With DFT (PBE), we obtain for Mo4SeTe7 (P3m1) (+1.5% biaxial strain in the (0001) plane, other dimensions held) (remark: doubtful: the gap is so narrow that the bands may be inverted) an effective mass of electrons of 0.77 m₀.

Calculations on B1 magnesium monosulfide with optB88-vdW yield a hole effective mass m_h* harmonically averaged over directions of 0.513 m₀.

Calculations on a freestanding sheet of ZrVS4 with DFT (PBE) yield an average DOS within approximately ±0.2 eV of the Fermi level of 0.526 states/eV per atom, a spin polarisation of the electronic states near the Fermi level of 94.34 % and a largest atomic spin magnetic moment of 1.025 Bohr magnetons.

Calculations on IrPtSi2 (Pmn21, orthorhombic) with DFT (PBE) yield a lowest optical-branch frequency at the BZ center (negative for an imaginary mode) of 58.46 cm-1.

With r2SCAN meta-GGA, we obtain for Rb3Fe2O4 (Fdd2, orthorhombic) a largest atomic spin magnetic moment of 3.940 Bohr magnetons.

Calculations on theta-TaN (P-6m2) (-3% biaxial strain in the (0001) plane, other dimensions held) with LAK yield an average DOS within approximately ±0.2 eV of the Fermi level of 0.021 states/eV per atom, a strain-induced change in total energy of 58.48 meV/atom and a half-trace of the in-plane stress tensor (compression negative) of -29.94 GPa.

Calculations on Ti2NbN3 (Pmmn, orthorhombic) with TPSS (remark: doubtful: it includes the strain energy of another functional's geometry) yield a ΔE_f of -1.51 eV per atom.

With PET-OMAD-S (machine-learned potential), we obtain for W3Mo5 (C2) (-1.2% biaxial strain in the (001) plane) a volume per atom of 15.3 Å^3/atom.